DFT results

crystal & space group & case & theory & remark & formation energy [eV] \\
\hline
trigonal In$_3$GaTe$_2$Se$_2$ & P3m1 & neutral Se vacancy defect (site 1 of 4), pure-element reservoirs, 48-atom supercell & DFT (LDA) & doubtful: it includes the strain energy of another functional's geometry & 2.82 \\